Calculated properties

PBEsol run on PdV8 (#139) finished: density of states within about 0.2 eV of the Fermi level = 1.032 states/eV per atom